Simulation summary

Task: estimate the DFT-r2SCAN result for an O vacancy near the interface of amorphous SiO2 on amorphous InGaZnO4 (model 2) (0.4 Å into the amorphous SiO2 from interface 1, total charge +1, reaction: H in the O vacancy → the vacancy + H on a nearby anion) (remark: one path at one site in one model; may include a change elsewhere in the stack; not checked against measurements).
Answer: energy barrier from the initial state to the transition state 3.19 eV

Task: estimate the rev-vdW-DF2 result for AlH2(EtCp) adsorbed on Al/Ni-terminated NiAl(110) (remark: some starts fell apart, so it may be short-lived).
Answer: vibrational zero-point energy change accompanying adsorption 0 eV, Bader charge on the adsorbate (net) 0.34 e, ΔΦ upon adsorption (1 adsorbate per 0.94 nm²) -0.63 eV and maximum harmonic vibrational wavenumber of the adsorbate 3138 1/cm

Q: What does r2SCAN with HSE06 band edges give for a substitutional gallium impurity at the hafnium site (Ga_Hf) in hafnon (HfSiO4) (remark: this method missed its lab check)?
A: The q_max (stable charge states) is 1 e and the q_min (lowest stable charge state) is -3 e.

Task: estimate the DFT-PBEsol result for polar orthorhombic (Pca21) HfO2 with Ba on 3.12% of the cation sites and compensating vacancies on 1.56% of the O sites ((111) film at 0% biaxial strain, one quasi-random Hf31BaO63 cell, lowest unconstrained path found for polarization reversal in 32 formula units) (remark: not checked against measurements).
Answer: energy barrier for polarization reversal 47.1 meV per formula unit

Q: What does harmonic transition-state theory on RPBE//rev-vdW-DF2 give for the bond-breaking step CH3C(C)CHC(C)CH3* → CH3C(C)CHC(C)CH2* + H* on oxygen-precovered ruthenium (0001), 3.9 O nm⁻² (slab cell with a surface area of 1.02 nm²) (remark: the layer rearranges into a higher form than its reference, and a lower one may exist)?
A: The log10 kf(200 °C) in s⁻¹ is 0.5, the log10 kf(300 °C) in s⁻¹ is 2.6, the log10 kf(400 °C) in s⁻¹ is 4.1 and the log10 of the reverse reaction rate per site in s⁻¹ at unit coverages and 300 °C is 8.9.

Q: What does DFT (LDA) give for Zr:HfO2 (monoclinic P21/c, 25% cation substitution, adjacent cation planes ⊥ polar-phase a axis filled in sequence) (fully relaxed Hf24Zr8O64 supercell)?
A: The shortest pseudocubic lattice parameter is 5.057 Å, the median of the three pseudocubic lattice parameters is 5.152 Å and the long-axis lattice parameter of the pseudocubic cell is 5.220 Å.

Q: What does RPBE give for the C54 TiSi2(001) / 7 atomic planes of Ti-terminated rock-salt TiN(111) / C54 TiSi2(001) junction (listed from the bottom up, matched at 3:7:3 surface cells, strained by up to 3%, each crystal's close-packed rows turned from the last one's by 18° then 18°, with a the shortest axis and c the longest) (remark: the same calculation in r2SCAN missed its lab check; an idealized interface)?
A: The work of adhesion of the top TiSi2 on TiN is 3.35 J/m².

Q: What does r2SCAN+rVV10 give for the 180° domain wall on the (10-10) plane in wurtzite Al0.833Yb0.167N (zigzag IDB* wall, 1 random configuration, cell size 216 sites) (remark: not checked against measurements)?
A: The DW energy is 201 mJ/m² and the mean energy barrier for one-step propagation of a planar domain wall is 489 mJ/m².

Q: What does ωB97M(2) with measured sublimation enthalpies and rev-vdW-DF2's formation energy of the solid give for the reaction Ti(C6H6)2(g) + 4 SiHCl3(g) → TiSi2(s) + 2 C6H6(g) + 2 SiCl4(g) + 4 HCl(g) (remark: the same calculation in ωB97M-V missed its lab check)?
A: The ΔHr at 298 K is 1.20 eV.

Q: What does LAK + Landauer transport give for MnP-type NiSi(010) with 12.3 F/nm² at its interface with another MnP-type NiSi(010) (stack given from the bottom upwards, close-packed rows aligned) (remark: the same calculation in r2SCAN missed its lab check on sharp joins of pure metals; an idealized interface)?
A: The area-normalized resistance is 15.6 fΩ m², the mean electron reflection probability is 89.6 % and the Landauer conductance per unit area is 0.05737 ×10¹⁵ S/m².

Q: What does PBE0-D3(BJ)//ωB97X-D3(BJ) give for the gas-phase dissociative electron attachment e⁻ + Si(NMe2)(OH) → Si(NMe2) + OH⁻ (remark: not checked against measurements)?
A: The 0 K thermochemical threshold energy is 3.37 eV.

Q: What does optB88-vdW//r2SCAN+rVV10 give for Mo(CO)6 adsorbed on a full inhibitor layer of HCOOH (bound by HCOOH + OH* → CHO2* + H2O; 4.5 per nm²), less one molecule per cell, on non-crystalline Al2O3 with 7.2 surface OH groups per square nanometer (in-plane cell area 1.11 nm²) (remark: not checked against measurements; one patch of a glass that a learned potential made; the slab has a lower form)?
A: The adsorption energy for molecular (undissociated) adsorption, negative if favourable is -0.81 eV.